Zn5CdS2Se4 (R3, rhombohedral) by DFT (PBE) (remark: doubtful: it includes the strain energy of another functional's geometry) → energy relative to the composition-weighted average of Cd3SSe2 and Zn3SSe2 in their R3 forms 13.9 meV/atom